Al4SiTi5 [P4/m] by r2SCAN → theoretical density 3.99 g/cm^3, ΔE vs. competing phases 68 meV atom⁻¹, cohesive energy of the solid 4.72 eV atom⁻¹, density of states at the Fermi level 0.71 per eV per atom
Cd14GeTe16 [P1] by r2SCAN+rVV10 → theoretical density 5.74 g/cm^3, ΔE vs. competing phases 17 meV atom⁻¹, cohesive energy of the solid 2.48 eV atom⁻¹
O6TlY3 [R-3] by r2SCAN → theoretical density 6.28 g/cm^3, ΔE vs. competing phases 31 meV atom⁻¹, cohesive energy of the solid 6.20 eV atom⁻¹
Co3Ge4W [R3] by r2SCAN → theoretical density 10.11 g/cm^3, ΔE vs. competing phases 181 meV atom⁻¹, cohesive energy of the solid 4.61 eV atom⁻¹, density of states at the Fermi level 0.42 per eV per atom
ZnI2 [I41/acd] by r2SCAN+rVV10 → theoretical density 4.85 g/cm^3, ΔE vs. competing phases -168 meV atom⁻¹, cohesive energy of the solid 2.20 eV atom⁻¹ [expt.: density = 4.73 g/cm³ (298 K), cohesive energy = 1.83 eV per atom]
C2Mo2V [Cmcm] by r2SCAN → theoretical density 8.22 g/cm^3, ΔE vs. competing phases 102 meV atom⁻¹, cohesive energy of the solid 6.46 eV atom⁻¹, density of states at the Fermi level 0.51 per eV per atom
B2 ruthenium aluminide [Pm-3m] by r2SCAN → theoretical density 8.02 g/cm^3, ΔE vs. competing phases -74 meV atom⁻¹, cohesive energy of the solid 5.66 eV atom⁻¹, density of states at the Fermi level 0.77 per eV per atom [expt.: density = 7.87 g/cm³ (CsCl type (B2), theoretical density)]
Ag2NiTi2 [I4/mmm] by r2SCAN → theoretical density 7.86 g/cm^3, ΔE vs. competing phases 76 meV atom⁻¹, cohesive energy of the solid 4.06 eV atom⁻¹, density of states at the Fermi level 0.85 per eV per atom
Al3Cu2Ni2Si [Pn-3m] by r2SCAN → theoretical density 6.12 g/cm^3, ΔE vs. competing phases 126 meV atom⁻¹, cohesive energy of the solid 4.41 eV atom⁻¹, density of states at the Fermi level 0.19 per eV per atom
ZrRu3C [Pm-3m] by HSE06 → theoretical density 10.19 g/cm^3, ΔE vs. competing phases -124 meV atom⁻¹
C2SbTi3 [P63/mmc] by r2SCAN → theoretical density 6.04 g/cm^3, ΔE vs. competing phases -5 meV atom⁻¹, cohesive energy of the solid 6.16 eV atom⁻¹, density of states at the Fermi level 0.40 per eV per atom
C7Pa2Sc6 [Fm-3m] by r2SCAN → theoretical density 6.00 g/cm^3, ΔE vs. competing phases 1 meV atom⁻¹, cohesive energy of the solid 6.64 eV atom⁻¹, density of states at the Fermi level 0.41 per eV per atom
Cu2Mo4O16Sr3 [P-1] by r2SCAN+U → theoretical density 4.85 g/cm^3, ΔE vs. competing phases 37 meV atom⁻¹
CdI2-type cobalt dioxide by r2SCAN+U+rVV10 → theoretical density 5.11 g/cm^3
CaMg2Se3 [P-3m1] by r2SCAN+rVV10 → theoretical density 4.09 g/cm^3, ΔE vs. competing phases 20 meV atom⁻¹, cohesive energy of the solid 4.07 eV atom⁻¹
ordered Ge0.0625Si0.9375C [Pm] by r2SCAN+rVV10 → theoretical density 3.42 g/cm^3, ΔE vs. competing phases 26 meV atom⁻¹, cohesive energy of the solid 6.52 eV atom⁻¹
AlGa2Ru2 [I4/mmm] by r2SCAN → theoretical density 8.94 g/cm^3, cohesive energy of the solid 4.87 eV atom⁻¹, density of states at the Fermi level 0.342 per eV per atom
AcRhO3 [Pnma] by r2SCAN+rVV10 → theoretical density 9.66 g/cm^3, ΔE vs. competing phases -89 meV atom⁻¹, cohesive energy of the solid 6.04 eV atom⁻¹
Cu3Li5NaSn3 [P3m1] by r2SCAN → theoretical density 5.09 g/cm^3, ΔE vs. competing phases 34 meV atom⁻¹, cohesive energy of the solid 2.81 eV atom⁻¹, density of states at the Fermi level 0.28 per eV per atom
sodium lanthanum titanate (NaLaTi2O6) [R32] by r2SCAN → theoretical density 5.10 g/cm^3, ΔE vs. competing phases 24 meV atom⁻¹, cohesive energy of the solid 6.45 eV atom⁻¹
Co5Sb5Ta4 [I-4] by r2SCAN → theoretical density 10.66 g/cm^3, ΔE vs. competing phases -132 meV atom⁻¹, cohesive energy of the solid 5.18 eV atom⁻¹
MgRuSi [P-62m] by r2SCAN → theoretical density 5.88 g/cm^3, ΔE vs. competing phases 65 meV atom⁻¹, cohesive energy of the solid 4.68 eV atom⁻¹, density of states at the Fermi level 0.41 per eV per atom
BiIn3Te4 [I4/mmm] by r2SCAN+rVV10 → theoretical density 7.13 g/cm^3, ΔE vs. competing phases 65 meV atom⁻¹, cohesive energy of the solid 2.88 eV atom⁻¹, density of states at the Fermi level 0.59 per eV per atom
Al3FeNb2 [Cmcm] by r2SCAN → theoretical density 5.90 g/cm^3, ΔE vs. competing phases -38 meV atom⁻¹, cohesive energy of the solid 5.13 eV atom⁻¹, density of states at the Fermi level 0.49 per eV per atom
GaGe2Lu3Mg2O12 [I41/a] by r2SCAN → theoretical density 7.12 g/cm^3, ΔE vs. competing phases 38 meV atom⁻¹, cohesive energy of the solid 5.93 eV atom⁻¹
lithium gallate (LiGaO2) [I41/amd] by r2SCAN → theoretical density 5.20 g/cm^3, ΔE vs. competing phases 64 meV atom⁻¹ [expt.: LiGaO2 (orthorhombic, class 2mm, Pna21): density = 4.19 g/cm³]
La2Ag2Bi2Ta3Sb3O22 [P23] by r2SCAN → theoretical density 8.13 g/cm^3, cohesive energy of the solid 5.52 eV atom⁻¹
ScNi2 [Fd-3m] by r2SCAN → theoretical density 6.71 g/cm^3, ΔE vs. competing phases -65 meV atom⁻¹, cohesive energy of the solid 4.93 eV atom⁻¹, density of states at the Fermi level 0.63 per eV per atom
As2Pd5Pt3Te14 [P-3m1] by r2SCAN → theoretical density 8.62 g/cm^3, ΔE vs. competing phases 57 meV atom⁻¹, cohesive energy of the solid 3.46 eV atom⁻¹, density of states at the Fermi level 0.36 per eV per atom
Ba7Cu4HgIr4O24 [P2] by r2SCAN+U → theoretical density 8.03 g/cm^3
As15Cd7MoSe [P1] by r2SCAN+rVV10 → theoretical density 5.84 g/cm^3, ΔE vs. competing phases 183 meV atom⁻¹, cohesive energy of the solid 2.68 eV atom⁻¹
Ag4O13Ru4 [R-3m] by r2SCAN → theoretical density 6.70 g/cm^3, ΔE vs. competing phases 49 meV atom⁻¹, cohesive energy of the solid 4.22 eV atom⁻¹, density of states at the Fermi level 0.25 per eV per atom